Simulation summary

Task: estimate the r²SCAN on HSE06 geometries result for the (H_i + V_N) complex in disilicon dinitride oxide (Cmc2_1, No. 36) (charge state +1, total spin 1/2, approximate point group C1) (remark: this charge is never the stable one).
Answer: net spin on all the H atoms 0.20 electrons, net spin on all the N atoms 0.20 electrons, net spin on all the O atoms 0.08 electrons and net spin on all the Si atoms 0.52 electrons

Task: estimate the PBEsol on HSE06 geometries result for the (H_i + Mg_Si) complex in β-silicon nitride (0 charge state, S = 1/2, symmetry close to Cs).
Answer: net spin on all the H atoms 0.00 electrons, net spin on all the Mg atoms 0.00 electrons, net spin on all the N atoms 0.99 electrons and net spin on all the Si atoms 0.01 electrons

Q: What does DD-PBE0 on HSE06 geometries give for interstitial H next to interstitial H in monoclinic HfO2 (P21/c) (charge +1, spin 1/2, about C1 symmetry) (remark: this charge is never the stable one)?
A: The net spin on all the H atoms is 0.01 electrons, the net spin on all the Hf atoms is 0.64 electrons and the net spin on all the O atoms is 0.35 electrons.